DFT results

We ran PBE+D4 on a neutral Se vacancy (V_Se) in LiSbSe2 [R-3m] (28-atom supercell, referenced to the pure elements) and found that its formation enthalpy is 1.95 eV.
We ran r2SCAN meta-GGA on the (110) surface of half-Heusler ScPdSb [F-43m] (11.1 Å film) and found that its surface formation energy is 1.33 J/m^2.
When bulk Si (Fd-3m) is measured, the smallest direct gap is 3.4 eV (300 K). When the (111) surface of diamond cubic Si [Fd-3m] (6.3 Å film, hydrogen-capped) is calculated with HSE06 hybrid DFT, the computed lowest direct band-gap energy E_dir is 2.758 eV.
We ran DFT (PBEsol) on ordered Al0.25In0.75 [I4/mmm] and found that its basal-plane ρλ is 6.494 10⁻¹⁶ Ω m² and its ρ0λ along c is 6.789 10⁻¹⁶ Ω m².
We ran DFT (PBEsol) on an In substitutional on Si (In_Si) (site 1 of 3) in moissanite-6H (carborundum) (1 out of 24) and found that its a-axis lattice constant is 3.096 Å, its length of lattice vector c is 15.27 Å, its average distance from the dopant site to its 4 nearest neighbors is 2.117 Å and its ΔV_atom/V_atom is 1.994 %.
We ran DFT (PBEsol) on the (1 1 0) face of gallium(III) antimonide-I (10.8 Å thick film) and found that its surface formation energy is 0.57 J/m^2.
When the (11-20) surface of CrSi [P63/mmc] (4.2 Å film) is calculated with DFT-LDA, the max. atomic spin moment ms is 2.304 Bohr magnetons.
When the (11-20) surface of InGaPSb [P3m1] (4.2 Å film) is calculated with DFT (PBEsol), the surface formation energy is 0.29 J/m^2.
We ran DFT (PBE) on a neutral Co vacancy (V_Co) in TiCoSi [P31m] (27-atom supercell, referenced to the pure elements) and found that its formation enthalpy is 2.44 eV.
When the (1 0 0) face of VWSi4 [C2/m] (15.7 Å thick film) is calculated with optB86b-vdW (remark: doubtful: it includes the strain energy of another functional's geometry), the surface formation energy is 2.54 J/m^2.
Experiment gives NbC (phase not stated) a band gap of 0 eV (a metal, no gap). When NbC [F-43m] is calculated with DFT (PBEsol), the computed band gap Eg is 0.00 eV.
When a Zn substitutional on Al (Zn_Al) in CaAl2Ge2 [P-3m1] (1 out of 12) is calculated with PET-OMAD-S (machine-learned potential), the ΔE_sub is 0.26 eV.